Calculated properties

Compound & System & Method & Si-Si separation at the saddle point (bond formed in the reaction) [Å] & H–Si separation at the saddle point for the bond that forms [Å] & Si–H separation at the saddle point for the bond that breaks [Å] & Si-Si distance at the transition state, for a bond that the reaction breaks [Å] & Lower bound on ν$_{imag}$ of the transition state [cm-1] \\
\hline
Cl/Si(100)-(2×1) at one Cl per dimer atom & reaction SiH3Me → SiH2Me* + H* (opening one of the surface's Si-Si bonds; SiH3Me = methylsilane), 1.18 nm² surface unit cell & r2SCAN+rVV10 & 2.59 & 2.02 & 1.87 & 2.93 & 903 \\